Calculated properties

Task: estimate the HSE06 ΔSCF on r2SCAN geometries result for Te on Si's site next to interstitial F in diamond cubic Si (Fd-3m) (charge +1, atom: Te with 4 Si at 2.60 to 2.87 Å, part of the defect) (remark: such values missed their lab check, which had only other elements; one k-point can split like atoms by about 0.3 eV).
Answer: ΔEB(Te 3d) relative to Te_Si (q = +2) -0.67 eV